* Zn₈FeGa₃O₉N₃ [P1, No. 1], (010) surface plane: r²SCAN (remark: on the ZnO side of (010), with the saddle 1.19 eV below the gas) barrier to splitting gaseous H2O in r2SCAN 0.00 eV
* CsCu₂NbSe₂S₂ [Ama2, No. 40]: r2SCAN+rVV10 magnetic moment 0.00 μB per atom
* ErGa6 [P4/nbm]: r²SCAN volume 18.6 Å³ per atom
* Yb3SiO [Pnma], (120) surface: r2SCAN+rVV10 work function 2.92 eV
* CsRbSn₂P₂ [P3m1, No. 156], (0001) surface plane: r²SCAN (remark: may be polar) surface energy 0.32 J/m²
* 1T-platinum ditelluride: r2SCAN+D4 bulk modulus 54 GPa
* Zr₄BN₃ [Pm-3m, No. 221]: r²SCAN formation energy -1.67 eV per atom
* Ti12Rh8Au5 [I4/mmm]: r²SCAN (remark: the magnetic order is undecided) largest atomic moment 0.73 μB, magnetisation 0.21 T, size of the spin polarisation at Fermi level 5 %, lead of parallel spins over the best other order 1 meV per magnetic atom